Computed values

Task: estimate the r²SCAN result for Li2CeAs2 (P-3m1).
Answer: mean electron effective mass 30.00 electron masses

Task: estimate the r²SCAN result for Zr4IrPd (P4/mcc).
Answer: states at Fermi level with spin-orbit coupling 1.07 per eV per atom

Q: What does r2SCAN shifted to the HSE06 gap give for La4MgSi3O13 (P63)?
A: The refractive index at long wavelengths is 1.84, the electronic permittivity is 3.38, the refractive index at 589 nm is 1.86, the birefringence at long wavelengths is 0.021, the birefringence at 589 nm is 0.022 and the Abbe number is 53.

Q: What does r2SCAN+rVV10 give for La6Sb3As2P (C2/m)?
A: The permittivity at 633 nm (ε1) is 7.5 and the permittivity at 633 nm (ε2) is 8.3.

Q: What does r2SCAN+rVV10 shifted to the HSE06 gap give for Sr2YInTe5 (Cmc2_1)?
A: The calculated onset above band gap is 0.06 eV, the onset of direct absorption at 10 per μm is 2.61 eV, the direct absorption at 589 nm is 3.9 per μm and the efficiency of an ideal solar cell 0.5 μm thick by direct absorption is 27.8 %.

Task: estimate the r²SCAN result for Fe3Pd4Cu (I4/mmm).
Answer: interband ε2 (0.5 eV) 37, interband ε2 (0.75 eV) 26, interband ε2 (1 eV) 28, interband ε2 (1.25 eV) 29, interband ε2 (1.5 eV) 31 and interband ε2 (2 eV) 23

Task: estimate the r2SCAN shifted to the HSE06 gap result for CaReO4Cl (C2/m).
Answer: onset of direct absorption at 1 per μm 4.31 eV, calculated onset above band gap 0.14 eV, onset of direct absorption at 10 per μm 4.50 eV, direct absorption at 589 nm 0.00 per μm and efficiency of an ideal solar cell 0.5 μm thick by direct absorption 0.0 %

Q: What does r2SCAN+U shifted to the HSE06 gap give for Ca2TaMoO6 (P2_1/m)?
A: The refractive index at long wavelengths is 2.24, the electronic permittivity is 5.00, the refractive index at 589 nm is 2.41, the birefringence at long wavelengths is 0.092, the birefringence at 589 nm is 0.171 and the onset of direct absorption at 1 per μm is 2.53 eV.

Q: What does r²SCAN give for Sc3Ni8Pd (R3m)?
A: The formation energy is -0.45 eV per atom.

Task: estimate the r²SCAN result for YAu4Ga2Al (R-3m).
Answer: electrons per atom (filled shells, Y 4d) 2.2, band centre from the Fermi level (filled shells, Y 4d) -2.76 eV, electrons per atom (filled shells, Au 5d) 9.6, band centre from the Fermi level (filled shells, Au 5d) -5.35 eV, electrons per atom (filled shells, Ga 4s) 1.3 and band centre from the Fermi level (filled shells, Ga 4s) -6.61 eV

Task: estimate the r²SCAN result for Y10Ta4O25 (Pm).
Answer: mean electron effective mass 1.40 electron masses

Task: estimate the r²SCAN result for Nb4Mn2In5 (P2/m).
Answer: elastic constant (C46) 4.4 GPa